Calculations on monoclinic K2Li2ThO4 (C2/m, monoclinic) (under biaxial strain of -0.75% in the (001) plane) with PET-MAD-S 1.6 (machine-learned potential) yield a mean atomic volume of 15.9 Å³/atom. With DFT-HSE06, we obtain for monoclinic ordered Ga0.25Al0.75P0.25Sb0.75 (Cm, monoclinic) a mean atomic volume of 26.8 Å³/atom.